Simulation summary

Q: What does PBE0-D3(BJ) give for the gas-phase reaction YCp3(thf) → YCp3 + THF (thf: tetrahydrofuran)?
A: The Y-O bond length to the leaving ligand in the reactant is 2.497 Å, the total Wiberg-Mayer bond index to the leaving ligand is 0.26, the reciprocal of the compliance constant of the bond that breaks is 46 N/m, the Q_Bader(L), L = leaving ligand, reactant geometry is 0.02 e and the vertical electronic dissociation energy (unrelaxed fragments) is 89 kJ/mol.